Computed values

Crystal; System; Theory; Remark; Result
OH-terminated α-cristobalite SiO2(101) bearing 4.9 single Si–OH groups per square nanometer; "Cl atom (in Cl3MoO; bonded to Mo; one of 3 alike) of the adsorbed product of the step O-H* + MoOCl4 → O-MoOCl3* + HCl, at a coverage of 0.61/nm²"; r²SCAN on r²SCAN+rVV10 geometries; the product may have lower forms; "Bader charge on Cl in the ground state -0.49 e; difference between the highest and lowest initial-state Cl 2p3/2 shifts of like atoms 0.06 eV"
bare Mo(110); "Cl atom (in Cl3Si; bonded to Si, and to 2 Mo of the surface) of the adsorbed product of the step SiCl4 → SiCl3* + Cl*, coverage 0.89 per nm²"; r²SCAN on r²SCAN+rVV10 geometries; the product may have lower forms; "Bader charge on Cl in the ground state -0.69 e; Bader charge on core-ionised Cl, counting the hole's positive charge -0.12 e; adsorbate Bader electron gain in the core-hole state (overstates charge transfer) 0.63"
clean surface of InGaZnO4 in the amorphous phase; Cl atom (bonded to Ga) of intact adsorbed GaCl3, at a coverage of 0.86/nm²; r²SCAN on r²SCAN+rVV10 geometries; "one small patch, and a learned potential made the glass; partly dissociated, with a bond stretched by over 18%"; "Bader charge on Cl in the ground state -0.57 e; Bader charge on core-ionised Cl, counting the hole's positive charge 0.12 e; adsorbate Bader electron gain in the core-hole state (overstates charge transfer) 0.20"
Ru(0001) surface with a 1/4 ML p(2×2) oxygen adlayer in hcp hollow sites; "Cl atom (bonded to Si; one of 3 alike) of intact adsorbed Si2Cl6, at a coverage of 0.99/nm²"; r²SCAN on r²SCAN+rVV10 geometries; at best metastable, as a reacted form is lower; "Bader charge on Cl in the ground state -0.71 e; Bader charge on core-ionised Cl, counting the hole's positive charge -0.03 e; adsorbate Bader electron gain in the core-hole state (overstates charge transfer) 0.66; difference between the highest and lowest initial-state Cl 2p3/2 shifts of like atoms 0.31 eV"
clean Al(111) surface; Cl atom (bonded to Al) of intact adsorbed AlCl3, at a coverage of 0.91/nm²; r²SCAN on r²SCAN+rVV10 geometries; -; Bader charge on Cl in the ground state -0.81 e
bare (100)-oriented silicon surface with asymmetric dimers in a primitive (2×2) pattern; Cl atom (bonded to Si of the surface) of reacted BCl3 (split into BCl2 (on Si) and Cl (on Si)), at a coverage of 0.85/nm²; r²SCAN on r²SCAN+rVV10 geometries; other products may be lower; "Bader charge on Cl in the ground state -0.76 e; Bader charge on core-ionised Cl, counting the hole's positive charge -0.03 e; adsorbate Bader electron gain in the core-hole state (overstates charge transfer) 0.21"
bare CoSi2(111), ending in a Si-Co-Si trilayer; Cl atom (bonded to Si and Co of the surface) of reacted MoCl5 (split into Cl3Mo (on Co and Si), Cl (on Co and Si) and Cl (on Si)), coverage 0.91 per nm²; r²SCAN on r²SCAN+rVV10 geometries; other products may be lower; "Bader charge on Cl in the ground state -0.67 e; Bader charge on core-ionised Cl, counting the hole's positive charge -0.08 e; adsorbate Bader electron gain in the core-hole state (overstates charge transfer) 0.52"
clean Cu(111) surface; "Cl atom (in Cl3MoO; bonded to Mo, and to 2 Cu of the surface) of reacted MoOCl4 (split into Cl3MoO (on Cu) and Cl (on Cu)), at a coverage of 1.14/nm²"; r²SCAN on r²SCAN+rVV10 geometries; other products may be lower; "Bader charge on Cl in the ground state -0.55 e; Bader charge on core-ionised Cl, counting the hole's positive charge -0.03 e; adsorbate Bader electron gain in the core-hole state (overstates charge transfer) 0.65"